α-aluminum(III) oxide, point defect Re_{Al}, charge state +1, 3 unpaired electrons by r2SCAN + T-matrix (remark: not checked against measurements; the defect's scattering is probably a little low; a charged defect's resonance can depend on the cell's size; leaves out scattering by the defect's spin or reorientation) -> lowest-lying phonon scattering resonance frequency, phase-shift derived, sharp or broad 4.3 THz
beta-Ga2O3 (space group C2/m), As on O's site, threefold (two tetrahedral Ga neighbors) O site, charge -1, As relaxed off the site by HSE06 (partly with r2SCAN force constants) + T-matrix (remark: not checked against measurements; the defect's scattering is probably a little low; a charged defect's resonance can depend on the cell's size) -> lowest-lying phonon scattering resonance frequency, phase-shift derived, sharp or broad 2.5 THz
3C-SiC (space group F-43m), Be on C's site, charge +4, Be relaxed off the site, like an interstitial beside a vacancy by HSE06 (partly with r2SCAN force constants) + T-matrix (remark: not checked against measurements; the defect's scattering is probably a little low; a charged defect's resonance can depend on the cell's size; from a small supercell, whose images affect the defect strongly) -> lowest-lying phonon scattering resonance frequency, phase-shift derived, sharp or broad 6.1 THz